formula; method; remark; reaction threshold energy from thermochemistry at 0 K [eV]
gas-phase dissociative ionization e⁻ + BBr3(NHMe2) → BBr2(NHMe2)⁺ + Br + 2 e⁻; B2GP-PLYP-D3(BJ)//ωB97X-D3(BJ); not checked against measurements; 9.36